Computed values

[r2SCAN+rVV10] tetragonal Na2KBAs2 (No. 139): min ω_opt(Γ) = 48 cm-1, max. Gamma-point phonon frequency (incl. LO/TO splitting) = 1074 cm-1
[r2SCAN, averaged at 300 K] orthorhombic MnMgSeS (No. 33): average effective mass of holes = 1.71 m_e